Simulation summary

* pristine Ru(0001), reaction [C2H3N3]* + Ru(tmm)(CO)3 → [C2H3N3]Ru(tmm)(CO)2* + CO (Ru(tmm)(CO)3 = tricarbonyl(trimethylenemethane)ruthenium) at a full inhibitor layer of 1,2,4-triazole (bound by triazole → C2H3N3*; 3.8 per nm²), less one molecule per cell,, surface cell area 1.57 nm², p = 10 Pa: transition-state theory on r²SCAN+rVV10 (remark: not checked against measurements; from a constrained structure, not a true saddle; other bonds change too; the rate leaves out the wait in a deeper state, so may be far too fast; the top may be a constrained point on the way into the layer; with estimated vibrations) log10 of the net turnover frequency in s⁻¹ at 150 °C, neglecting competing reactions 4.2, log10 of the net turnover frequency in s⁻¹ at 250 °C, neglecting competing reactions 4.2, log10 of the net turnover frequency in s⁻¹ at 350 °C, neglecting competing reactions 4.1
* hydroxylated m-ZrO$_{2}$($\bar{1}$11), bridging OH coverage 4.5 nm⁻², reaction butanal → C4H8O* (in which its C bonds to the surface's O), surface cell area 1.33 nm², p = 10 Pa: transition-state theory on r²SCAN+rVV10 (remark: this method missed its lab check on sticking probabilities; a higher saddle may lie on the way; includes a rearrangement of the surface; no saddle was found; the product can fall back, so it assumes a further step that takes 1 s) log10 of the net turnover frequency in s⁻¹ at 150 °C, neglecting competing reactions 1.0, log10 of the net turnover frequency in s⁻¹ at 250 °C, neglecting competing reactions -2.0, log10 of the net turnover frequency in s⁻¹ at 350 °C, neglecting competing reactions -4.1, log10 of the net turnover frequency in s⁻¹ at 450 °C, neglecting competing reactions -5.5
* pristine W(110), reaction Hf(OtBu)4 → Hf(OtBu)3* + OtBu* (Hf(OtBu)4 = tetrakis(tert-butoxo)hafnium) at a full inhibitor layer of 3-hexyne (bound by hexyne → C6H9* + ½ H2; 3.4 per nm²), surface cell area 1.48 nm², p = 10 Pa: transition-state theory on optB88-vdW//r²SCAN+rVV10 (remark: not checked against measurements; a surface atom is drawn up, over an unknown barrier; from a constrained structure, not a true saddle; the final products' energy is unknown; with estimated vibrations) log10 of the net turnover frequency in s⁻¹ at 150 °C, neglecting competing reactions -56.6, log10 of the net turnover frequency in s⁻¹ at 250 °C, neglecting competing reactions -47.2, log10 of the net turnover frequency in s⁻¹ at 350 °C, neglecting competing reactions -40.7
* amorphous SiO$_{2}$ with 4.1 OH/nm², reaction [C2H3O2]* + Hf(NMe2)4 → NMe2* + [C2H3O2]Hf(NMe2)3 (Hf(NMe2)4 = tetrakis(dimethylamido)hafnium) at a full inhibitor layer of acetic acid (bound by AcOH + OH* → C2H3O2* + H2O; 3.4 per nm²), surface cell area 1.45 nm², p = 10 Pa: transition-state theory on HSE06-D3(BJ)//r²SCAN+rVV10 (remark: not checked against measurements; from a constrained structure, not a true saddle; one patch of a glass that a learned potential made; the slab has a lower form; with estimated vibrations) log10 of the net turnover frequency in s⁻¹ at 150 °C, neglecting competing reactions 2.4, log10 of the net turnover frequency in s⁻¹ at 250 °C, neglecting competing reactions 0.9, log10 of the net turnover frequency in s⁻¹ at 350 °C, neglecting competing reactions -0.1